PET-MAD, harmonic (on a structure that the potential relaxed and DFT didn't) predicts that intermetallic Ti2Be (space group I4/mcm, #140) has a frequency of the softest zone-centre optic mode with a machine-learning interatomic potential (negative when imaginary) of -194 cm^-1, a highest Γ-point phonon frequency without LO-TO splitting (machine-learning potential) of 764 cm^-1, a phonon ω_min over cell-doubling q (ML potential, < 0 if imaginary) of -194 cm^-1, a frequency of the most unstable phonon mode with a machine-learned interatomic potential (negative, or 0 if all modes are stable) of -194 cm^-1 and a phonon ω_max (MLIP) of 770 cm^-1.
a learned potential, harmonic, on a structure that the potential relaxed and DFT didn't gives KAgSe (space group P213) (element: K) a frequency of the softest zone-centre optic mode with a machine-learning interatomic potential (negative when imaginary) of 42 cm^-1, a highest Γ-point phonon frequency without LO-TO splitting (machine-learning potential) of 185 cm^-1, a phonon ω_min over cell-doubling q (ML potential, < 0 if imaginary) of 28 cm^-1, a frequency of the most unstable phonon mode with a machine-learned interatomic potential (negative, or 0 if all modes are stable) of 0 cm^-1, a phonon ω_max (MLIP) of 199 cm^-1 and a ⟨ω_ph⟩ (ML potential) of 108 cm^-1.
PET-MAD, harmonic (on a structure that the potential relaxed and DFT didn't) gives BaCs3HTe2 (space group I4mm, #107) (element: Ba) a frequency of the softest zone-centre optic mode with a machine-learning interatomic potential (negative when imaginary) of 29 cm^-1, a highest Γ-point phonon frequency without LO-TO splitting (machine-learning potential) of 818 cm^-1, a phonon ω_min over cell-doubling q (ML potential, < 0 if imaginary) of -5 cm^-1 and a phonon ω_max (MLIP) of 865 cm^-1.
a learned potential, harmonic, on a structure that the potential relaxed and DFT didn't predicts that Ta5SnAs4 (space group I41) (element: Sn) has a frequency of the softest zone-centre optic mode with a machine-learning interatomic potential (negative when imaginary) of 83 cm^-1, a highest Γ-point phonon frequency without LO-TO splitting (machine-learning potential) of 270 cm^-1, a phonon ω_min over cell-doubling q (ML potential, < 0 if imaginary) of 55 cm^-1, a frequency of the most unstable phonon mode with a machine-learned interatomic potential (negative, or 0 if all modes are stable) of 0 cm^-1, a phonon ω_max (MLIP) of 275 cm^-1 and a ⟨ω_ph⟩ (ML potential) of 175 cm^-1.
a learned potential, harmonic, on a structure that the potential relaxed and DFT didn't predicts that HgTe2O5 (space group P21, #4) has a frequency of the softest zone-centre optic mode with a machine-learning interatomic potential (negative when imaginary) of 40 cm^-1, a highest Γ-point phonon frequency without LO-TO splitting (machine-learning potential) of 790 cm^-1, a phonon ω_min over cell-doubling q (ML potential, < 0 if imaginary) of 24 cm^-1, a frequency of the most unstable phonon mode with a machine-learned interatomic potential (negative, or 0 if all modes are stable) of 0 cm^-1, a phonon ω_max (MLIP) of 833 cm^-1 and a ⟨ω_ph⟩ (ML potential) of 308 cm^-1.
a learned potential, harmonic, on a structure that the potential relaxed and DFT didn't gives the cesium rubidium sodium selenide CsRb2NaSe2 (space group Cmcm, #63) (element: Cs) a frequency of the softest zone-centre optic mode with a machine-learning interatomic potential (negative when imaginary) of 29 cm^-1, a highest Γ-point phonon frequency without LO-TO splitting (machine-learning potential) of 194 cm^-1, a phonon ω_min over cell-doubling q (ML potential, < 0 if imaginary) of 19 cm^-1, a frequency of the most unstable phonon mode with a machine-learned interatomic potential (negative, or 0 if all modes are stable) of 0 cm^-1, a phonon ω_max (MLIP) of 211 cm^-1 and a ⟨ω_ph⟩ (ML potential) of 91 cm^-1.
a learned potential, harmonic, on a structure that the potential relaxed and DFT didn't gives BaIrH3 (space group I4/mcm) a frequency of the softest zone-centre optic mode with a machine-learning interatomic potential (negative when imaginary) of 84 cm^-1, a highest Γ-point phonon frequency without LO-TO splitting (machine-learning potential) of 1858 cm^-1, a phonon ω_min over cell-doubling q (ML potential, < 0 if imaginary) of 15 cm^-1, a frequency of the most unstable phonon mode with a machine-learned interatomic potential (negative, or 0 if all modes are stable) of -19 cm^-1 and a phonon ω_max (MLIP) of 1860 cm^-1.
a learned potential, harmonic, on a structure that the potential relaxed and DFT didn't gives Re3SnAs2P4 (space group I4/mmm) (element: Sn) a frequency of the softest zone-centre optic mode with a machine-learning interatomic potential (negative when imaginary) of 109 cm^-1, a highest Γ-point phonon frequency without LO-TO splitting (machine-learning potential) of 410 cm^-1, a phonon ω_min over cell-doubling q (ML potential, < 0 if imaginary) of 68 cm^-1, a frequency of the most unstable phonon mode with a machine-learned interatomic potential (negative, or 0 if all modes are stable) of 0 cm^-1, a phonon ω_max (MLIP) of 410 cm^-1 and a ⟨ω_ph⟩ (ML potential) of 240 cm^-1.
a learned potential, harmonic, on a structure that the potential relaxed and DFT didn't gives the zirconium tantalum hydride ZrTa4H5 (space group Cccm, #66) (element: H) a frequency of the softest zone-centre optic mode with a machine-learning interatomic potential (negative when imaginary) of 65 cm^-1, a highest Γ-point phonon frequency without LO-TO splitting (machine-learning potential) of 1525 cm^-1, a phonon ω_min over cell-doubling q (ML potential, < 0 if imaginary) of 30 cm^-1, a frequency of the most unstable phonon mode with a machine-learned interatomic potential (negative, or 0 if all modes are stable) of 0 cm^-1, a phonon ω_max (MLIP) of 1531 cm^-1 and a ⟨ω_ph⟩ (ML potential) of 749 cm^-1.
a learned potential, harmonic, on a structure that the potential relaxed and DFT didn't predicts that Rb2SiO3 (space group Cmcm, #63) has a frequency of the softest zone-centre optic mode with a machine-learning interatomic potential (negative when imaginary) of 74 cm^-1, a highest Γ-point phonon frequency without LO-TO splitting (machine-learning potential) of 1029 cm^-1, a phonon ω_min over cell-doubling q (ML potential, < 0 if imaginary) of -51 cm^-1, a frequency of the most unstable phonon mode with a machine-learned interatomic potential (negative, or 0 if all modes are stable) of -51 cm^-1 and a phonon ω_max (MLIP) of 1094 cm^-1.
a learned potential, harmonic, on a structure that the potential relaxed and DFT didn't gives the lead scandium selenide PbSc2Se4 (space group Cmcm, #63) a frequency of the softest zone-centre optic mode with a machine-learning interatomic potential (negative when imaginary) of -34 cm^-1, a highest Γ-point phonon frequency without LO-TO splitting (machine-learning potential) of 293 cm^-1, a phonon ω_min over cell-doubling q (ML potential, < 0 if imaginary) of -30 cm^-1, a frequency of the most unstable phonon mode with a machine-learned interatomic potential (negative, or 0 if all modes are stable) of -34 cm^-1 and a phonon ω_max (MLIP) of 310 cm^-1.
a learned potential, harmonic, on a structure that the potential relaxed and DFT didn't gives Mo3PTe3 (space group P63/m) (element: Te) a frequency of the softest zone-centre optic mode with a machine-learning interatomic potential (negative when imaginary) of 61 cm^-1, a highest Γ-point phonon frequency without LO-TO splitting (machine-learning potential) of 400 cm^-1, a phonon ω_min over cell-doubling q (ML potential, < 0 if imaginary) of 33 cm^-1, a frequency of the most unstable phonon mode with a machine-learned interatomic potential (negative, or 0 if all modes are stable) of 0 cm^-1, a phonon ω_max (MLIP) of 410 cm^-1 and a ⟨ω_ph⟩ (ML potential) of 177 cm^-1.
PET-OMat, harmonic (on a structure that the potential relaxed and DFT didn't) predicts that the titanium chromium hydride TiCrH3 (space group P4/nmm, #129) (element: H) has a frequency of the softest zone-centre optic mode with a machine-learning interatomic potential (negative when imaginary) of 129 cm^-1, a highest Γ-point phonon frequency without LO-TO splitting (machine-learning potential) of 1341 cm^-1, a phonon ω_min over cell-doubling q (ML potential, < 0 if imaginary) of 65 cm^-1, a frequency of the most unstable phonon mode with a machine-learned interatomic potential (negative, or 0 if all modes are stable) of 0 cm^-1, a phonon ω_max (MLIP) of 1368 cm^-1 and a ⟨ω_ph⟩ (ML potential) of 836 cm^-1.
a learned potential, harmonic, on a structure that the potential relaxed and DFT didn't predicts that WTeO6 (space group R-3, #148) (element: Te) has a frequency of the softest zone-centre optic mode with a machine-learning interatomic potential (negative when imaginary) of 158 cm^-1, a highest Γ-point phonon frequency without LO-TO splitting (machine-learning potential) of 996 cm^-1, a phonon ω_min over cell-doubling q (ML potential, < 0 if imaginary) of 63 cm^-1, a frequency of the most unstable phonon mode with a machine-learned interatomic potential (negative, or 0 if all modes are stable) of 0 cm^-1, a phonon ω_max (MLIP) of 1006 cm^-1 and a ⟨ω_ph⟩ (ML potential) of 418 cm^-1.
PET-OMat, harmonic, on a structure that the potential relaxed and DFT didn't gives the lithium gadolinium iridium hydride LiGdIrH6 (space group F-43m, #216) (element: H) a frequency of the softest zone-centre optic mode with a machine-learning interatomic potential (negative when imaginary) of 113 cm^-1, a highest Γ-point phonon frequency without LO-TO splitting (machine-learning potential) of 1830 cm^-1, a phonon ω_min over cell-doubling q (ML potential, < 0 if imaginary) of 50 cm^-1, a frequency of the most unstable phonon mode with a machine-learned interatomic potential (negative, or 0 if all modes are stable) of 0 cm^-1, a phonon ω_max (MLIP) of 1830 cm^-1 and a ⟨ω_ph⟩ (ML potential) of 715 cm^-1.
a learned potential, harmonic, on a structure that the potential relaxed and DFT didn't predicts that LiK2RbS2O8 (space group P-3m1, #164) (element: Li) has a frequency of the softest zone-centre optic mode with a machine-learning interatomic potential (negative when imaginary) of 72 cm^-1, a highest Γ-point phonon frequency without LO-TO splitting (machine-learning potential) of 1224 cm^-1, a phonon ω_min over cell-doubling q (ML potential, < 0 if imaginary) of 23 cm^-1, a frequency of the most unstable phonon mode with a machine-learned interatomic potential (negative, or 0 if all modes are stable) of 0 cm^-1, a phonon ω_max (MLIP) of 1248 cm^-1 and a ⟨ω_ph⟩ (ML potential) of 425 cm^-1.